[r2SCAN+rVV10] Si(110) slab with H atoms on the remaining surface sites, band of the Si-H stretch of SiH bonded to three Si (3 modes per cell) at the reacting site before the step SiHCl3(g) → SiCl3* + H* (at two bonded surface atoms (bare Si and bare Si)), slab model with a cell area of 1.3 nm²: ⟨d⟩ of the stretching bonds = 1.496 angstrom, longitudinal interatomic force constant (Cartesian IFC) of the bond = 15.7 eV/Å²